Computed values

According to PET-OMAD-S (machine-learned potential), MgBe2Zn2Se5 (R3m) has a Hill-averaged shear modulus GH of 27.47 GPa, a polycrystalline Young's modulus (Hill) of 71.95 GPa, a second-order elastic constant C11 of 104.2 GPa, a second-order elastic constant C12 of 41.68 GPa, a second-order elastic constant C13 of 36.83 GPa and a second-order elastic constant C33 of 129.9 GPa.

Experimentally, MgSiO3 (enstatite, Pbca) has a band gap of 8.8 eV (300 K, normal-incidence specular reflectance). According to GW (G0W0@r2SCAN), rhombohedral magnesium metasilicate (R32) has a calculated direct gap Eg,dir of 8.529 eV.

At the LDA level, HfPdCuSn (F-43m) (remark: without LO-TO splitting) shows an ω_max(Γ) of 166 1/cm.

According to SevenNet-0 (machine-learned potential), orthorhombic In3SbSe2 (Immm) (pressurized to 0.5 GPa) has a lowest q = 0 optical phonon frequency ν_opt (minus sign if imaginary) of -50.57 1/cm.